Simulation summary

formula & space group & case & theory & result \\
\hline
MgHg4STe4 & Imm2 & -3% uniaxial strain along [001], other dimensions held & DFT-PBEsol & energy relative to the unstrained cell 4.489 meV/atom; uniaxial stress, positive in tension -1.515 GPa \\
coesite (SiO2) & C2/c & ε_biax = +1% in the (010) plane & Vashishta (force field) & energy relative to the unstrained cell 0.706 meV/atom; mean in-plane stress, positive in tension 0.956 GPa \\
ZnIrBa2N & P4/mmm & uniaxially strained by +2% along [110], zero transverse strain & MACE-MPA-0 (machine-learned potential) & energy relative to the unstrained cell 1.362 meV/atom; uniaxial stress, positive in tension 0.807 GPa \\
MoSSe & Cm & ε_biax = +2.25% in the (100) plane & CHGNet 0.3.0+D3(BJ) (machine-learned potential) & energy relative to the unstrained cell 13.17 meV/atom; mean in-plane stress, positive in tension 4.662 GPa \\
zinc blende AlAs & F-43m & +1.5% shear, axes [001] and [110] & PBEsol+SOC & energy relative to the unstrained cell 0.822 meV/atom; shear stress 0.770 GPa \\
Li5CuO4 & C2/m & -1% biaxial strain in the (100) plane & MACE-MPA-0 (machine-learned potential) & energy relative to the unstrained cell 0.934 meV/atom; mean in-plane stress, positive in tension -1.500 GPa \\
CaO & P63/mmc & ε_biax = +1.5% in the (0001) plane & DFT-PBEsol & energy relative to the unstrained cell 5.046 meV/atom; mean in-plane stress, positive in tension 3.895 GPa \\
B3N2P & I-4m2 & -1.6% strain applied along the [110] axis & DFT-r2SCAN & energy relative to the unstrained cell 3.351 meV/atom; uniaxial stress, positive in tension -8.362 GPa \\
GaHg2AgTe4 & I-42m & ε_biax = +1.2% in the (001) plane & PBEsol+D3 & energy relative to the unstrained cell 0.984 meV/atom; mean in-plane stress, positive in tension 0.465 GPa \\
CuPt-type AlInP2 & - & ε_biax = -2% in the (0001) plane & SCAN+rVV10 & energy relative to the unstrained cell 10.35 meV/atom; mean in-plane stress, positive in tension -3.548 GPa \\
α-Sn & Fd-3m & ε_biax = +0.5% in the (110) plane & PET-OMat-S (machine-learned potential) & energy relative to the unstrained cell 0.377 meV/atom; mean in-plane stress, positive in tension 0.316 GPa \\
Cu2AlBSe4 & I-4 & -3% uniaxial strain along [001] & DFT-r2SCAN & energy relative to the unstrained cell 3.715 meV/atom; uniaxial stress, positive in tension -1.988 GPa \\
LaCO3F & P-62m & +2.4% shear, axes [0001] and [11-20] & DFT-r2SCAN & energy relative to the unstrained cell 0.837 meV/atom; shear stress 0.894 GPa \\
Sn2PtS4Se2 & C2/m & +0.5% biaxial strain in the (100) plane & PET-OMat-S+D3(BJ) (machine-learned potential) & energy relative to the unstrained cell 0.224 meV/atom; mean in-plane stress, positive in tension 0.314 GPa \\
GaIn4As4Sb & I-4m2 & ε_biax = +0.75% in the (001) plane & DFT-PBEsol & energy relative to the unstrained cell 0.722 meV/atom; mean in-plane stress, positive in tension 0.541 GPa \\
AuCs2As & Cmcm & ε_biax = +1.5% in the (001) plane & PET-MAD-S 1.6 (machine-learned potential) & energy relative to the unstrained cell 1.666 meV/atom; mean in-plane stress, positive in tension 0.461 GPa \\